1. TiPdZnAl [F-43m]: r2SCAN density of electronic states at ε$_{F}$ 0.45 per eV per atom
2. C6H6BClO2 [P21/c]: r2SCAN + spin-orbit coupling valence-band spin-splitting energy 0.00 meV, spin-splitting parameter α of the valence band 0.00 eV Å, spin-orbit-induced spin splitting in the conduction band 0.00 meV, conduction-band spin-splitting coefficient α 0.00 eV Å
3. Ca$_{2}$Pt$_{4}$CuGe$_{3}$ [P-4m2]: r2SCAN imaginary part of the interband dielectric function at 0.5 eV 61, imaginary part of the interband dielectric function at 0.75 eV 41, imaginary part of the interband dielectric function at 1 eV 25, imaginary part of the interband dielectric function at 1.25 eV 25, imaginary part of the interband dielectric function at 1.5 eV 25, imaginary part of the interband dielectric function at 2 eV 13
4. Ni3Pd4 [C2/m]: r2SCAN + spin-orbit coupling magnetocrystalline anisotropy energy per unit volume 0.18 MJ/m³, magnetocrystalline anisotropy (MCA) 0.035 meV per magnetic atom, magnetic anisotropy field H$_{K}$ 0.94 T, hardness parameter κ 0.99, theoretical maximum energy product 47 kJ/m³, spin magnetization 0.48 T